Calculated properties

Calculations on monoclinic Sc2Zr2Fe2Si3Ge (space group #8) with r2SCAN yield a calculated bandgap energy of 0.00 eV.
With BEEF-vdW, we obtain for tetragonal intermetallic IrRh2Ni5 (space group #139) a net magnetization of 0.46 μB per atom.
Calculations on a (110)-oriented tetragonal intermetallic VNi2Al surface (space group #123) (9.3 Å thick layer) with SG4 yield a work function Φ of 4.49 eV.
Calculations on a (001)-oriented orthorhombic intermetallic CoPd2 surface (space group #71) (12.1 Å thick layer) with r2SCAN yield a density of states within about 0.2 eV of the Fermi energy of 0.620 states/eV per atom, a spin polarisation in the vicinity of the Fermi level of -58.50 % and a largest local spin magnetic moment μ_spin of 2.285 μ_B.